{"compound": "MoN2", "space_group": "P-6m2", "system": "at 4 GPa", "method": "DD-RSH-CAM", "calculated smallest direct gap [eV]": 1.638}